DFT results

[r2SCAN] TiGa2 intermetallic in No. 65: plasma frequency = 3.79 eV, root mean square (RMS) electron velocity on the Fermi surface = 4.91 ×10⁵ m/s, ρλ = 17.7 ×10⁻¹⁶ Ω m², lowest free-carrier plasma energy = 3.16 eV, maximum plasma frequency = 4.09 eV, product of bulk resistivity and mean free path (ρ0λ) along the optimal axis = 14.2 ×10⁻¹⁶ Ω m²
[r2SCAN] RbCmW2O8 in No. 15: E above hull = 0.0 meV per atom, cohesive energy Ec = 6.31 eV/atom, theoretical density = 8.24 g/cc, net magnetic moment = 0.00 μB per formula unit, ΔEf with SOC = -2.696 eV/atom